An O atom (bonded to 1 In, 1 Ga and 2 Zn; 3.11 Å from the defect) at interstitial H (charge -1; as a hydroxyl; nearest metals Zn at 2.3 Å, Zn at 2.4 Å, Ga at 3.0 Å, In at 3.0 Å and Zn at 3.0 Å) in amorphous InGaZnO4 of low density (5.53 g/cm³) was studied in LAK on r2SCAN geometries (remark: such values missed their lab check; a learned potential made the glass; metals trap two of the electrons, and in HSE06 such forms are almost never as stable as charge +1; includes a lasting rearrangement of the glass), where its ¹⁷O quadrupole coupling C_Q (eQV_zz/h) equals 2.23 MHz.